DFT results

uncovered (0001) face of ruthenium, surface Ru atom (bonded to 9 Ru, and to Cl and W of the adsorbate; 0.1 Å above the adsorbate-free surface's top heavy atom) beside reacted WOCl4 (split into Cl3OW (on Ru) and Cl (on Ru)), coverage 0.99 per nm² / r2SCAN on r2SCAN+rVV10 geometries (remark: other products may be lower) / Bader charge on Ru in the ground state 0.04 e / Bader charge on Ru in the core-hole state, including the charge of the hole -0.24 e
the reaction Ta(NH2)I* → Ta(NH)I* + H* on N-terminated ε-TaN(10-11) / harmonic transition-state theory on RPBE//rev-vdW-DF2 / log10 of the forward rate constant in s⁻¹ at 200 °C 4.4 / log10 of the forward rate constant in s⁻¹ at 300 °C 5.9 / log10 of the forward rate constant in s⁻¹ at 400 °C 7.0 / base-10 logarithm of the per-site reverse rate constant in s⁻¹ at 300 °C and unit coverages -3.6
α-cristobalite SiO2(101) with 4.9 single silanols per nm², adsorbed product of the step O-MoCl4* + AlHMe2 → O-MoHCl3* + AlMe2Cl (earlier: MoCl5 binds at O-H and loses Cl as HCl), coverage 0.61 per nm² / r2SCAN on r2SCAN+rVV10 geometries (remark: the product may have lower forms) / vacuum-level shift upon adsorption (vs. the adsorbate-free surface) 0.09 eV
uncovered (111) face of rhodium, O atom (bonded to O, and to Rh of the surface; one of 2 alike) of intact adsorbed O3, coverage 1.01 per nm² / PBEsol ΔSCF on r2SCAN+rVV10 geometries (remark: at best metastable, as a reacted form is lower) / O 1s XPS peak position on a Fermi-referenced binding-energy scale calibrated with one measured line 530.63 eV
MoO2Br2 + cyclo-(OSiH2OSiH2OSiH2) → MoO2(OSiH2OSiH2OSiH2Br)Br transition state (gas phase), singlet path; second reactant: a molecular model of a siloxane ring of three Si; surface modeled: silica / ωB97X-D3(BJ) / imaginary-mode wavenumber (magnitude) 64 cm^-1 / Hirshfeld charge of the first reactant fragment 0.07 e
borophosphosilicate glass (BPSG) with 3 B and 2 P atoms per 14 Si atoms (Si28B6P4O75 cell), one Cl2 molecule, at one cell's lowest site, centred 2.87 Å from the nearest atom of the undisturbed glass, closest contact Cl to O 2.40 Å / r2SCAN+rVV10 (remark: not checked against measurements; the glass is a bond-switching model) / E(host + dissolved gas) − E(host) − E(free gas) -0.36 eV / ZPE correction to the solution energy 0.04 eV
gas-phase reaction WCl2Br3⁻ → WClBr3⁻ + Cl / ωB97M-V//ωB97X-D3(BJ) (remark: not checked against measurements; far from the other functionals) / dissociation energy (T = 0 K) 3.84 eV
cobalt (Co) [No. 225], freestanding 0.69-nm-thick (100)-oriented thin film, 4 atomic layers / PBEsol (remark: a lower magnetic state may have been missed) / highest atom-resolved magnetic moment 1.79 Bohr magnetons / minimum local magnetic moment (negative if antiparallel to the largest) 1.58 Bohr magnetons / sum of local magnetic moments per 4-atom cell 6.74 Bohr magnetons